{"formula": "La₂Pt₄Ga₃As", "sg": "P-4m2", "xc": "r2SCAN", "mean Bader basin volume (La) [Å³]": 21.2, "mean Bader basin volume (Pt) [Å³]": 23.6, "mean Bader basin volume (Ga) [Å³]": 13.9, "mean Bader basin volume (As) [Å³]": 17.7}
{"formula": "La₆CoAu₂", "sg": "P2₁/c", "xc": "r2SCAN", "mean Bader basin volume (La) [Å³]": 30.2, "mean Bader basin volume (Co) [Å³]": 23.1, "mean Bader basin volume (Au) [Å³]": 38.5}
{"formula": "PbUF₆", "sg": "Fm-3m", "xc": "r2SCAN+U", "mean Bader basin volume (Pb) [Å³]": 22.9, "mean Bader basin volume (U) [Å³]": 17.8, "mean Bader basin volume (F) [Å³]": 18.3}
{"formula": "Ta₆Cr₅Al", "sg": "Immm", "xc": "r2SCAN", "mean Bader basin volume (Ta) [Å³]": 16.6, "mean Bader basin volume (Cr) [Å³]": 13.4, "mean Bader basin volume (Al) [Å³]": 12.7}
{"formula": "MgPt₄Zn₈", "sg": "I4/mmm", "xc": "r2SCAN", "mean Bader basin volume (Mg) [Å³]": 7.1, "mean Bader basin volume (Pt) [Å³]": 21.4, "mean Bader basin volume (Zn) [Å³]": 13.9}
{"formula": "SrCa₂Ga₂Si₂", "sg": "Immm", "xc": "r2SCAN", "mean Bader basin volume (Sr) [Å³]": 19.7, "mean Bader basin volume (Ca) [Å³]": 15.6, "mean Bader basin volume (Ga) [Å³]": 24.5, "mean Bader basin volume (Si) [Å³]": 36.0}
{"formula": "CuAgZn₃", "sg": "Pnma", "xc": "r2SCAN", "mean Bader basin volume (Cu) [Å³]": 13.2, "mean Bader basin volume (Ag) [Å³]": 17.4, "mean Bader basin volume (Zn) [Å³]": 13.2}
{"formula": "KCO₂N₆", "sg": "P-1", "xc": "r2SCAN", "mean Bader basin volume (K) [Å³]": 20.4, "mean Bader basin volume (C) [Å³]": 6.9, "mean Bader basin volume (O) [Å³]": 15.9, "mean Bader basin volume (N) [Å³]": 11.6}
{"formula": "Pd2SbTe2", "sg": "P63/mmc", "xc": "r2SCAN+rVV10", "mean Bader basin volume (Pd) [Å³]": 18.3, "mean Bader basin volume (Sb) [Å³]": 21.6, "mean Bader basin volume (Te) [Å³]": 28.1}
{"formula": "Ag₂ZnGa₂", "sg": "Cmc2₁", "xc": "r2SCAN", "mean Bader basin volume (Ag) [Å³]": 18.6, "mean Bader basin volume (Zn) [Å³]": 14.9, "mean Bader basin volume (Ga) [Å³]": 16.4}
{"formula": "LaMgPdGe₂", "sg": "I-4m2", "xc": "r2SCAN", "mean Bader basin volume (La) [Å³]": 22.6, "mean Bader basin volume (Mg) [Å³]": 6.0, "mean Bader basin volume (Pd) [Å³]": 23.5, "mean Bader basin volume (Ge) [Å³]": 24.6}
{"formula": "Tl₂CaCeS₄", "sg": "P2/m", "xc": "r2SCAN+rVV10", "mean Bader basin volume (Tl) [Å³]": 29.9, "mean Bader basin volume (Ca) [Å³]": 13.4, "mean Bader basin volume (Ce) [Å³]": 18.6, "mean Bader basin volume (S) [Å³]": 29.9}
{"formula": "YTOS", "sg": "I4/mmm", "xc": "r2SCAN", "mean Bader basin volume (Y) [Å³]": 12.7, "mean Bader basin volume (Ti) [Å³]": 7.3, "mean Bader basin volume (O) [Å³]": 14.6, "mean Bader basin volume (S) [Å³]": 23.9}
{"formula": "La₃O₃(AsO₄)", "sg": "C2/m", "xc": "r2SCAN", "mean Bader basin volume (La) [Å³]": 19.5, "mean Bader basin volume (As) [Å³]": 7.7, "mean Bader basin volume (O) [Å³]": 15.7}
{"formula": "BaAu₂SnSe₄", "sg": "C222₁", "xc": "r2SCAN+rVV10", "mean Bader basin volume (Ba) [Å³]": 28.1, "mean Bader basin volume (Au) [Å³]": 26.4, "mean Bader basin volume (Sn) [Å³]": 20.2, "mean Bader basin volume (Se) [Å³]": 30.8}
{"formula": "Ca₂MgSn₉", "sg": "P4/mmm", "xc": "r2SCAN", "mean Bader basin volume (Ca) [Å³]": 14.5, "mean Bader basin volume (Mg) [Å³]": 8.0, "mean Bader basin volume (Sn) [Å³]": 30.9}